Simulation summary

Task: estimate the HSE06 on r2SCAN geometries result for an O atom (bonded to 2 In and 1 Ga at 1.86 to 2.19 Å) in amorphous In-Ga oxide (In:Ga = 2:1) (defect-free, quenched sample 2) (remark: such values missed their lab check; a learned potential made the glass).
Answer: C_Q(¹⁷O) 5.74 MHz